{"compound": "trigonal VHf₂S₄Se₂", "space_group": "P-3m1", "system": "neutral Hf_V, 36-atom supercell, elemental reference states", "method": "PET-OMat-S (machine-learned potential)", "remark": "doubtful: it includes the strain energy of another functional's geometry", "defect formation enthalpy ΔHf [eV]": -1.89}
{"compound": "tetragonal Ta-Pd-Ga compound TaPd₉Ga₂", "space_group": "P4/mmm", "system": "neutral Ga_Ta, 48-atom supercell, elemental reference states", "method": "r2SCAN+SOC", "remark": "doubtful: it includes the strain energy of another functional's geometry", "defect formation enthalpy ΔHf [eV]": 0.43}
{"compound": "Ba2GaSnAs", "space_group": "P-1", "system": "neutral Ba vacancy (10-fold site), 30-atom cell, from the pure elements", "method": "SevenNet-l3i5 (machine-learned potential)", "remark": "doubtful: a label or description may not fit the structure that was computed", "defect formation enthalpy ΔHf [eV]": 2.83}
{"compound": "CaMgIn", "space_group": "Pnma", "system": "neutral Ca-on-Mg antisite, 24-atom cell, from the pure elements", "method": "DFT (r2SCAN)", "defect formation enthalpy ΔHf [eV]": 0.31}
{"compound": "cubic Hf-Zr-V compound HfZrV₄", "space_group": "F-43m", "system": "neutral vanadium-on-zirconium antisite defect, 24-atom supercell, elemental reference states", "method": "MS-B86bl", "remark": "doubtful: it includes the strain energy of another functional's geometry", "defect formation enthalpy ΔHf [eV]": 0.33}
{"compound": "tetragonal Ag-In-Sn compound Ag₅InSn", "space_group": "P4/mmm", "system": "neutral V_Sn, 28-atom supercell, elemental reference states", "method": "DFT (LDA)", "remark": "doubtful: it includes the strain energy of another functional's geometry", "defect formation enthalpy ΔHf [eV]": 1.90}
{"compound": "trigonal SbS", "space_group": "P-3m1", "system": "neutral V_Sb (site 1 of 3), supercell of 36 atoms, under antimony-rich conditions", "method": "DFT (LDA)", "remark": "doubtful: it relaxed to a cell whose proportions differ from the given one's by over 8%", "defect formation enthalpy ΔHf [eV]": 1.23}
{"compound": "monoclinic SnPbSSe", "space_group": "P2/m", "system": "neutral Se_Sn (next to 4 S and 2 Se), 32-atom supercell, elemental reference states", "method": "r2SCAN+SOC", "remark": "doubtful: it includes the strain energy of another functional's geometry", "defect formation enthalpy ΔHf [eV]": 2.14}
{"compound": "orthorhombic Cs-K-Zn-Sn compound CsKZnSn", "space_group": "Ama2", "system": "neutral V_Sn, 32-atom supercell, elemental reference states", "method": "DFT-PBEsol", "defect formation enthalpy ΔHf [eV]": 1.83}
{"compound": "K2TiS3", "space_group": "C2/c", "system": "neutral S vacancy (6-fold site), 24-atom cell, from the pure elements", "method": "DFT (r2SCAN)", "defect formation enthalpy ΔHf [eV]": 2.91}
{"compound": "NaRa2O6At", "space_group": "Fm-3m", "system": "neutral O vacancy, 30-atom cell, from the pure elements", "method": "r2SCAN+D3(BJ)-ATM", "defect formation enthalpy ΔHf [eV]": 2.13}
{"compound": "cubic Zr-Nb-W compound ZrNbW₄", "space_group": "F-43m", "system": "neutral V_Zr, 24-atom supercell, elemental reference states", "method": "DFT (LDA)", "remark": "doubtful: it includes the strain energy of another functional's geometry", "defect formation enthalpy ΔHf [eV]": 6.06}
{"compound": "orthorhombic Sc₆Rh₅Ge (scandium rhodium germanide)", "space_group": "Immm", "system": "neutral V_Rh (site 3 of 3), 24-atom supercell, elemental reference states", "method": "SevenNet-0 (machine-learned potential)", "defect formation enthalpy ΔHf [eV]": 2.10}
{"compound": "triclinic GaIn₆PAs₆", "space_group": "P1", "system": "neutral Ga_As (site 3 of 6), 42-atom supercell, elemental reference states", "method": "DFT-PBEsol", "remark": "doubtful: it relaxed to a cell whose proportions differ from the given one's by over 8%", "defect formation enthalpy ΔHf [eV]": 1.76}
{"compound": "trigonal BaSrGa₄O₈ (barium strontium gallium oxide)", "space_group": "P-31m", "system": "neutral Baᵢ, 42-atom supercell, elemental reference states", "method": "vdW-DF3-opt2", "remark": "doubtful: it includes the strain energy of another functional's geometry", "defect formation enthalpy ΔHf [eV]": 2.17}
{"compound": "trigonal Co₇Ge₂Si₂", "space_group": "P3m1", "system": "neutral V_Si (8-fold site), 33-atom supercell, elemental reference states", "method": "hybrid DFT (HSE06)", "remark": "doubtful: it includes the strain energy of another functional's geometry", "defect formation enthalpy ΔHf [eV]": -0.48}
{"compound": "PbReF6", "space_group": "R-3", "system": "neutral F interstitial, 32-atom cell, from the pure elements", "method": "r2SCAN+rVV10", "defect formation enthalpy ΔHf [eV]": -2.61}
{"compound": "trigonal Mg-Pd-In compound Mg₂Pd₄In₃", "space_group": "P-3m1", "system": "neutral Mg_Pd (8-fold site), 36-atom supercell, elemental reference states", "method": "DFT-PBEsol", "remark": "doubtful", "defect formation enthalpy ΔHf [eV]": 0.97}
{"compound": "Zr2Sb", "space_group": "I4/mmm", "system": "neutral Sb vacancy, 30-atom cell, Zr-rich", "method": "DFT (LDA)", "remark": "doubtful: it includes the strain energy of another functional's geometry", "defect formation enthalpy ΔHf [eV]": 2.71}
{"compound": "tetragonal La-Pd-In-Sn compound La₂Pd₃InSn₄", "space_group": "P-4m2", "system": "neutral Inᵢ, 30-atom supercell, elemental reference states", "method": "hybrid DFT (HSE06)", "remark": "doubtful: it includes the strain energy of another functional's geometry", "defect formation enthalpy ΔHf [eV]": 3.52}
{"compound": "monoclinic Ba₂ThCu₂S₅ (barium thorium copper sulfide)", "space_group": "C2/m", "system": "neutral V_S (site 3 of 3), 30-atom supercell, elemental reference states", "method": "MACE-MPA-0 (machine-learned potential)", "defect formation enthalpy ΔHf [eV]": 3.90}
{"compound": "orthorhombic Ta₂Hf₂C₃N", "space_group": "Pmmm", "system": "neutral V_Hf (next to 4 C and 2 N), 32-atom supercell, elemental reference states", "method": "MS1", "remark": "doubtful: it includes the strain energy of another functional's geometry", "defect formation enthalpy ΔHf [eV]": 5.59}
{"compound": "tetragonal Mg-Ta-Pd compound Mg₂TaPd₉", "space_group": "P4/mmm", "system": "neutral Nᵢ, 24-atom supercell, elemental reference states", "method": "DFT-PBEsol", "defect formation enthalpy ΔHf [eV]": 0.97}
{"compound": "monoclinic LaZnHfAs₃ (lanthanum zinc hafnium arsenide)", "space_group": "P2₁/m", "system": "neutral Znᵢ, 24-atom supercell, elemental reference states", "method": "optB88-vdW", "remark": "doubtful: it includes the strain energy of another functional's geometry", "defect formation enthalpy ΔHf [eV]": 0.75}